DFT results

1. HgNO3 in R3m: PBEsol wavenumber of the lowest-lying optical phonon at the Brillouin zone centre (negative if imaginary) 83.86 cm^-1
2. CdMgSTe in P3m1: PW91 wavenumber of the lowest-lying optical phonon at the Brillouin zone centre (negative if imaginary) 40.74 cm^-1
3. dhcp Co: PBEsol wavenumber of the lowest-lying optical phonon at the Brillouin zone centre (negative if imaginary) 119.3 cm^-1
4. ordered HgS0.5Se0.5 in P4/nmm: SevenNet-l3i5 (machine-learned potential) wavenumber of the lowest-lying optical phonon at the Brillouin zone centre (negative if imaginary) 21.74 cm^-1
5. ordered In0.5Ga0.5Se in R3m, +1% isotropic strain within the (0001) plane: PBE+D3(BJ) wavenumber of the lowest-lying optical phonon at the Brillouin zone centre (negative if imaginary) 46.30 cm^-1
6. AgPdPtCo in Pmmm: PET-OMat-S (machine-learned potential) wavenumber of the lowest-lying optical phonon at the Brillouin zone centre (negative if imaginary) 103.8 cm^-1
7. cubic perovskite TiSrO3, +1.5% isotropic strain within the (001) plane: PBEsol wavenumber of the lowest-lying optical phonon at the Brillouin zone centre (negative if imaginary) -169.4 cm^-1, relative permittivity ε_r (electronic contribution, averaged over directions) 6.359 [experiment: unstrained TiSrO3 (Pm-3m): electronic permittivity = 6.2 (from n squared)]
8. ordered GaP0.5As0.5 in P-4m2: PBE wavenumber of the lowest-lying optical phonon at the Brillouin zone centre (negative if imaginary) 69.89 cm^-1